Calculated properties

Calculations on Al2AsSb [P-4m2] ((001)-plane biaxial strain: +3%) with DFT (PBEsol) yield a hole effective mass (harmonic mean over directions) of 0.141 m_0, an energy relative to the unstrained structure of 12.34 meV atom⁻¹ and an avg. in-plane stress (+ = tension) of 2.511 GPa.
With DFT (PBE), we obtain for NbRb3Te4 [I-42m] (remark: doubtful) a hole effective mass (harmonic mean over directions) of 2.612 m_0.
Calculations on BiSSbTe2 [R3m] ((0001)-plane biaxial strain: -2%) with PBE+D3(BJ) yield a hole effective mass (harmonic mean over directions) of 0.201 m_0, an energy relative to the unstrained structure of 5.895 meV atom⁻¹ and an avg. in-plane stress (+ = tension) of -1.638 GPa.
Calculations on AgCl2Li [R-3m] with DFT (PBEsol) yield a hole effective mass (harmonic mean over directions) of 0.965 m_0.